Relaxed structures from a DFT study of Ge on In's site at the P core of the Lomer edge dislocation in InP (F-43m)

They can include metastable forms and reference structures, such as a clean host or a free molecule. Learned potentials proposed many of the starting structures, and made any amorphous part.

The defect in the dipole's cell (GeIn279P280, net moment 0.8 μB), relaxed in r2SCAN:
560
Lattice="20.6708 -20.9767 -2.0937 20.6722 20.9767 2.0832 0 0 16.707" pbc="T T T"
In 20.705 -18.763 -0.007
P 22.859 -17.259 -0.006
P 18.731 -17.202 -0.004
In 21.262 -12.773 -0.007
In 25.395 -12.806 -0.008
In 17.203 -12.651 -0.004
In 13.091 -12.472 -0.006
P 27.551 -11.352 -0.008
P 23.345 -11.262 -0.008
P 19.274 -11.206 -0.008
P 11.022 -11.078 -0.005
P 15.2 -11.136 -0.029
In 8.95 -6.909 0.001
In 13.094 -6.909 -0.001
In 17.186 -6.836 -0.004
In 21.202 -6.741 -0.007
In 25.362 -6.734 -0.007
In 29.587 -6.657 -0.008
In 33.8 -6.657 -0.008
P 11.022 -5.533 -0.002
P 6.931 -5.432 -0.001
P 15.113 -5.432 -0.004
P 19.123 -5.233 -0.005
P 23.238 -5.225 -0.007
P 27.419 -5.173 -0.007
P 35.968 -5.173 -0.01
P 31.693 -5.068 -0.008
In 9.653 -1.224 -0.001
In 12.392 -1.225 -0.001
In 1.571 -0.767 0
In 5.725 -0.846 -0.001
In 16.319 -0.845 -0.004
In 20.473 -0.767 -0.005
In 24.682 -0.736 -0.006
In 28.937 -0.67 -0.007
In 34.451 -0.67 -0.009
In 38.706 -0.735 -0.011
P 31.694 4.537 1.942
In 29.912 2.769 2.037
In 33.477 2.768 2.033
P 20.235 -20.207 2.082
In 23.129 -15.785 2.082
In 19.016 -15.74 2.085
P 25.282 -14.313 2.081
P 21.118 -14.245 2.083
P 17.124 -14.081 2.085
In 19.294 -9.757 2.081
In 23.366 -9.758 2.081
In 27.549 -9.801 2.08
In 11.022 -9.681 2.095
In 15.201 -9.72 2.067
P 8.92 -8.325 2.084
P 13.123 -8.325 2.082
P 17.255 -8.275 2.074
P 25.453 -8.255 2.081
P 21.311 -8.222 2.081
P 29.62 -8.212 2.081
In 11.022 -4.126 2.089
In 7.063 -4.014 2.088
In 14.981 -4.014 2.086
In 18.896 -3.767 2.083
In 23.015 -3.738 2.082
In 27.264 -3.661 2.084
In 36.123 -3.661 2.082
In 31.694 -3.516 2.08
P 9.072 -2.577 2.087
P 12.972 -2.578 2.087
P 5.254 -2.279 2.087
P 16.79 -2.279 2.084
P 20.878 -2.222 2.083
P 25.044 -2.204 2.083
P 38.342 -2.204 2.078
P 29.362 -2.109 2.085
P 34.024 -2.109 2.084
In 8.506 2.008 2.087
In 13.539 2.008 2.085
In 4.213 2.183 2.087
In 17.832 2.183 2.083
In 22.011 2.214 2.083
In 26.089 2.25 2.082
In 37.3 2.249 2.079
P 11.023 3.207 2.086
P 6.459 3.611 2.087
P 15.586 3.61 2.085
P 19.857 3.717 2.085
P 23.985 3.774 2.084
P 27.808 4.073 2.088
P 35.58 4.072 2.084
In 8.944 8.008 2.085
In 13.101 8.008 2.085
In 17.322 8.17 2.084
In 21.455 8.204 2.082
In 25.512 8.325 2.084
In 29.625 8.505 2.079
P 11.023 9.603 2.085
P 15.165 9.624 2.085
P 19.372 9.714 2.083
P 23.442 9.771 2.08
P 27.516 9.841 2.057
In 25.53 14.141 2.083
In 17.354 14.243 2.084
In 21.513 14.236 2.083
P 23.593 15.744 2.083
P 19.478 15.752 2.083
P 30.576 1.423 4.138
P 32.811 1.423 4.135
In 31.694 5.844 4.126
In 20.712 -18.764 4.171
P 22.865 -17.259 4.17
P 18.742 -17.202 4.173
In 21.271 -12.77 4.171
In 25.4 -12.805 4.169
In 17.214 -12.645 4.173
In 13.129 -12.452 4.179
P 27.555 -11.351 4.169
P 23.352 -11.259 4.171
P 19.286 -11.202 4.171
P 11.022 -11.099 4.173
P 15.229 -11.107 4.17
In 8.948 -6.918 4.176
In 13.096 -6.918 4.174
In 17.182 -6.846 4.165
In 21.202 -6.742 4.17
In 25.362 -6.733 4.17
In 29.588 -6.656 4.169
In 33.799 -6.656 4.169
P 11.022 -5.542 4.173
P 6.931 -5.437 4.174
P 15.113 -5.437 4.172
P 19.119 -5.239 4.168
P 23.237 -5.225 4.17
P 27.419 -5.173 4.172
P 35.968 -5.173 4.17
P 31.693 -5.065 4.171
In 9.653 -1.226 4.176
In 12.392 -1.226 4.176
In 1.572 -0.768 4.177
In 5.725 -0.846 4.176
In 16.319 -0.846 4.173
In 20.472 -0.768 4.172
In 24.682 -0.734 4.171
In 38.706 -0.733 4.166
In 28.958 -0.626 4.159
In 34.43 -0.626 4.158
P 7.936 0.616 4.175
P 14.108 0.616 4.174
P 3.755 0.738 4.176
P 18.289 0.738 4.172
P 22.481 0.769 4.171
P 26.689 0.842 4.171
P 36.699 0.843 4.167
In 11.023 4.803 4.174
In 6.656 5.103 4.175
In 15.389 5.103 4.173
In 19.588 5.191 4.173
In 23.7 5.236 4.174
In 27.683 5.503 4.18
In 35.705 5.503 4.176
P 8.921 6.442 4.174
P 13.124 6.442 4.173
P 17.435 6.663 4.173
P 21.599 6.731 4.172
P 25.592 6.896 4.173
P 29.582 7.127 4.169
P 33.806 7.128 4.168
In 11.023 11.167 4.174
In 15.167 11.175 4.173
In 19.35 11.218 4.171
In 23.422 11.22 4.169
In 27.514 11.257 4.154
P 17.263 12.722 4.173
P 25.461 12.702 4.161
P 13.097 12.765 4.174
P 21.405 12.755 4.17
In 19.701 17.239 4.172
In 23.82 17.209 4.171
P 21.838 18.755 4.171
P 29.367 -2.089 6.25
P 34.019 -2.089 6.249
P 31.694 4.483 6.224
P 20.237 -20.209 6.258
In 23.131 -15.785 6.258
In 19.018 -15.738 6.26
P 25.284 -14.313 6.258
P 21.121 -14.245 6.259
P 17.126 -14.08 6.26
In 19.3 -9.754 6.26
In 23.37 -9.756 6.259
In 27.552 -9.799 6.258
In 11.022 -9.691 6.262
In 15.218 -9.699 6.261
P 8.921 -8.328 6.263
P 13.123 -8.328 6.261
P 17.27 -8.261 6.261
P 25.457 -8.252 6.26
P 21.316 -8.219 6.259
P 29.621 -8.209 6.259
In 11.022 -4.132 6.262
In 7.061 -4.018 6.263
In 14.983 -4.018 6.261
In 18.893 -3.775 6.259
In 23.015 -3.738 6.258
In 27.27 -3.649 6.255
In 36.117 -3.649 6.253
In 31.694 -3.503 6.255
P 9.072 -2.583 6.262
P 12.972 -2.583 6.262
P 5.254 -2.281 6.263
P 16.79 -2.281 6.26
P 20.875 -2.226 6.259
P 25.044 -2.203 6.259
P 38.343 -2.203 6.254
In 8.507 2.007 6.263
In 13.537 2.007 6.261
In 4.217 2.182 6.264
In 17.828 2.182 6.26
In 22.004 2.212 6.26
In 26.085 2.254 6.261
In 37.304 2.254 6.257
In 29.914 2.769 6.255
In 33.474 2.769 6.252
P 11.023 3.206 6.262
P 6.462 3.611 6.263
P 15.583 3.61 6.261
P 19.851 3.717 6.261
P 23.975 3.773 6.26
P 27.802 4.071 6.262
P 35.586 4.071 6.259
In 8.946 8.009 6.263
In 13.099 8.009 6.262
In 17.316 8.172 6.262
In 21.446 8.207 6.26
In 25.502 8.332 6.261
In 29.587 8.525 6.263
P 11.023 9.605 6.263
P 15.161 9.626 6.262
P 19.364 9.717 6.261
P 23.43 9.775 6.259
P 27.487 9.87 6.256
In 25.534 14.131 6.251
In 17.355 14.243 6.262
In 21.514 14.235 6.259
P 23.597 15.738 6.256
P 19.479 15.752 6.26
In 20.712 -18.765 8.346
P 22.865 -17.259 8.346
P 18.742 -17.203 8.346
In 21.271 -12.77 8.347
In 25.4 -12.805 8.346
In 17.214 -12.645 8.346
In 13.129 -12.451 8.344
P 27.555 -11.351 8.346
P 23.352 -11.259 8.347
P 19.286 -11.202 8.348
In 13.096 -6.917 8.349
In 21.203 -6.741 8.348
In 25.366 -6.727 8.347
In 29.589 -6.65 8.346
In 33.798 -6.65 8.346
P 23.238 -5.224 8.348
P 27.423 -5.162 8.347
P 35.964 -5.162 8.344
P 31.693 -5.056 8.346
In 9.653 -1.226 8.349
In 12.392 -1.227 8.348
In 16.318 -0.847 8.348
In 20.47 -0.77 8.347
In 24.681 -0.734 8.347
In 38.706 -0.733 8.343
In 28.956 -0.639 8.346
In 34.432 -0.638 8.345
P 14.107 0.615 8.349
P 18.288 0.737 8.348
P 22.478 0.767 8.348
P 26.689 0.839 8.347
P 36.699 0.84 8.343
P 30.577 1.393 8.347
P 32.811 1.393 8.344
In 15.387 5.103 8.35
In 19.585 5.192 8.349
In 23.698 5.238 8.348
In 27.685 5.509 8.347
In 35.703 5.508 8.343
In 31.694 5.815 8.345
P 17.432 6.663 8.35
P 21.596 6.732 8.348
P 25.59 6.897 8.348
P 29.59 7.125 8.346
P 33.798 7.125 8.345
In 19.346 11.221 8.35
In 23.416 11.223 8.348
In 27.498 11.278 8.347
P 25.446 12.716 8.347
P 21.399 12.757 8.349
In 19.701 17.239 8.348
In 23.823 17.202 8.347
P 21.841 18.751 8.347
P 11.022 -11.099 8.351
P 15.229 -11.107 8.352
In 8.948 -6.917 8.351
In 17.183 -6.845 8.356
P 11.022 -5.542 8.352
P 6.931 -5.436 8.352
P 15.113 -5.437 8.35
P 19.12 -5.238 8.351
In 1.574 -0.769 8.352
In 5.726 -0.847 8.351
P 7.936 0.615 8.351
P 3.756 0.737 8.352
In 11.023 4.802 8.351
In 6.658 5.103 8.351
P 8.922 6.442 8.351
P 13.123 6.442 8.35
In 11.023 11.169 8.351
In 15.165 11.177 8.351
P 17.26 12.725 8.351
P 13.095 12.768 8.352
P 20.234 -20.206 10.437
In 23.129 -15.785 10.434
In 19.016 -15.741 10.434
P 25.282 -14.314 10.434
P 21.118 -14.246 10.436
P 17.124 -14.081 10.435
In 19.295 -9.756 10.438
In 23.367 -9.757 10.435
In 27.55 -9.8 10.434
In 11.022 -9.68 10.428
P 8.92 -8.325 10.442
P 13.124 -8.324 10.44
P 17.255 -8.275 10.446
P 25.454 -8.253 10.434
P 21.312 -8.221 10.437
P 29.62 -8.21 10.433
In 11.022 -4.126 10.436
In 7.063 -4.014 10.439
In 14.981 -4.014 10.436
In 18.896 -3.767 10.436
In 23.016 -3.737 10.436
In 27.271 -3.648 10.438
In 36.116 -3.648 10.436
In 31.694 -3.503 10.436
P 9.072 -2.577 10.438
P 12.972 -2.578 10.438
P 5.254 -2.279 10.44
P 16.79 -2.279 10.437
P 20.878 -2.221 10.437
P 25.045 -2.202 10.437
P 38.342 -2.202 10.432
P 29.368 -2.088 10.442
P 34.019 -2.088 10.441
In 8.508 2.006 10.439
In 13.537 2.007 10.438
In 4.217 2.181 10.44
In 17.828 2.181 10.436
In 22.004 2.212 10.436
In 26.085 2.254 10.433
In 37.304 2.254 10.429
In 29.914 2.769 10.439
In 33.474 2.768 10.436
P 11.023 3.206 10.439
P 6.462 3.61 10.44
P 15.582 3.61 10.438
P 19.851 3.717 10.437
P 23.974 3.773 10.434
P 27.802 4.071 10.432
P 35.586 4.071 10.428
In 8.946 8.008 10.44
In 13.099 8.008 10.439
In 17.316 8.171 10.438
In 21.446 8.206 10.436
In 25.502 8.331 10.434
In 29.587 8.525 10.428
P 11.023 9.604 10.439
P 15.161 9.625 10.439
P 19.364 9.717 10.438
P 23.43 9.775 10.437
P 27.487 9.87 10.438
In 25.533 14.132 10.443
In 17.35 14.249 10.438
In 21.513 14.236 10.438
P 23.596 15.738 10.439
P 19.478 15.753 10.438
In 15.202 -9.719 10.454
P 31.694 4.483 10.467
In 20.705 -18.762 12.525
P 22.859 -17.259 12.523
P 18.731 -17.202 12.524
In 21.262 -12.773 12.525
In 25.395 -12.806 12.523
In 17.204 -12.652 12.524
In 13.091 -12.472 12.528
P 27.552 -11.352 12.522
P 23.345 -11.262 12.524
P 19.274 -11.206 12.527
P 11.022 -11.077 12.529
In 8.95 -6.909 12.526
In 13.094 -6.908 12.524
In 17.186 -6.836 12.525
In 21.203 -6.74 12.524
In 25.362 -6.733 12.522
In 29.588 -6.656 12.521
In 33.799 -6.656 12.521
P 11.022 -5.533 12.527
P 6.931 -5.432 12.528
P 15.113 -5.432 12.526
P 19.123 -5.233 12.525
P 23.238 -5.224 12.524
P 27.419 -5.173 12.521
P 35.968 -5.173 12.518
P 31.693 -5.065 12.52
In 9.653 -1.225 12.527
In 12.392 -1.225 12.527
In 1.572 -0.766 12.53
In 5.725 -0.845 12.529
In 16.318 -0.845 12.526
In 20.472 -0.766 12.525
In 24.682 -0.733 12.525
In 38.706 -0.733 12.52
In 28.958 -0.625 12.533
In 34.43 -0.626 12.532
P 7.936 0.617 12.528
P 14.108 0.617 12.527
P 3.755 0.738 12.53
P 18.289 0.738 12.526
P 22.481 0.77 12.526
P 26.689 0.842 12.523
P 36.699 0.843 12.52
In 11.023 4.802 12.528
In 6.657 5.103 12.528
In 15.389 5.102 12.526
In 19.588 5.191 12.525
In 23.7 5.235 12.522
In 27.683 5.503 12.514
In 35.706 5.503 12.511
P 8.922 6.441 12.528
P 13.124 6.441 12.527
P 17.434 6.662 12.527
P 21.599 6.73 12.525
P 25.592 6.895 12.522
P 29.582 7.127 12.523
P 33.806 7.127 12.521
In 11.023 11.168 12.527
In 15.166 11.176 12.527
In 19.349 11.219 12.526
In 23.421 11.221 12.526
In 27.514 11.257 12.54
P 17.262 12.723 12.525
P 25.461 12.702 12.533
P 13.096 12.767 12.526
P 21.404 12.755 12.527
In 19.7 17.24 12.526
In 23.82 17.21 12.524
P 21.837 18.756 12.525
P 15.2 -11.136 12.55
P 30.576 1.423 12.556
P 32.811 1.423 12.553
In 31.694 5.844 12.564
P 20.233 -20.208 14.613
In 23.109 -15.784 14.612
In 18.975 -15.738 14.613
P 25.269 -14.315 14.611
P 21.088 -14.249 14.613
P 17.063 -14.083 14.613
In 19.296 -9.755 14.613
In 23.367 -9.758 14.612
In 27.549 -9.801 14.61
In 11.022 -9.667 14.616
In 15.211 -9.693 14.614
P 8.92 -8.314 14.616
P 13.124 -8.314 14.615
P 17.266 -8.261 14.614
P 25.453 -8.255 14.611
P 21.312 -8.221 14.612
P 29.62 -8.212 14.61
In 11.022 -4.124 14.616
In 7.063 -4.013 14.617
In 14.981 -4.013 14.615
In 18.895 -3.767 14.613
In 23.015 -3.738 14.612
In 27.264 -3.661 14.609
In 36.123 -3.661 14.606
In 31.694 -3.515 14.61
P 9.072 -2.576 14.616
P 12.972 -2.576 14.616
P 5.254 -2.279 14.617
P 16.79 -2.278 14.614
P 20.878 -2.222 14.613
P 25.045 -2.204 14.612
P 38.342 -2.204 14.608
P 29.362 -2.109 14.606
P 34.024 -2.109 14.605
In 8.506 2.008 14.617
In 13.539 2.008 14.616
In 4.213 2.183 14.618
In 17.832 2.183 14.615
In 22.011 2.214 14.615
In 26.089 2.249 14.612
In 37.3 2.25 14.608
P 11.023 3.207 14.616
P 6.459 3.611 14.617
P 15.586 3.61 14.615
P 19.857 3.717 14.614
P 23.985 3.774 14.612
P 27.808 4.073 14.607
P 35.58 4.073 14.603
In 8.944 8.008 14.616
In 13.101 8.008 14.616
In 17.321 8.17 14.615
In 21.455 8.204 14.614
In 25.512 8.325 14.611
In 29.625 8.505 14.612
P 11.023 9.604 14.615
P 15.165 9.624 14.615
P 19.371 9.714 14.614
P 23.442 9.771 14.615
P 27.516 9.841 14.636
In 25.53 14.141 14.612
In 17.354 14.243 14.614
In 21.513 14.236 14.614
P 23.593 15.744 14.613
P 19.478 15.752 14.614
In 29.911 2.769 14.657
In 33.476 2.769 14.654
P 31.693 4.537 14.749
P 7.936 0.616 16.706
P 14.108 0.616 16.704
P 3.754 0.738 16.706
P 18.29 0.737 16.702
P 22.482 0.769 16.702
P 26.693 0.837 16.701
P 36.695 0.838 16.697
P 32.809 1.35 16.697
P 30.578 1.35 16.7
In 11.023 4.803 16.704
In 6.649 5.104 16.705
In 15.396 5.103 16.703
In 19.607 5.193 16.703
In 23.742 5.239 16.701
In 27.738 5.485 16.701
In 35.65 5.484 16.697
Ge 31.694 5.786 16.699
P 8.918 6.441 16.704
P 13.127 6.441 16.704
P 17.447 6.661 16.703
P 21.628 6.727 16.701
P 25.653 6.894 16.701
P 29.75 7.038 16.699
P 33.638 7.038 16.698
In 11.023 11.167 16.704
In 15.167 11.175 16.703
In 19.35 11.218 16.702
In 23.42 11.222 16.701
In 27.505 11.283 16.7
P 17.263 12.722 16.702
P 25.45 12.716 16.7
P 13.097 12.765 16.703
P 21.403 12.755 16.702
In 19.701 17.239 16.702
In 23.82 17.21 16.701
P 21.838 18.755 16.701
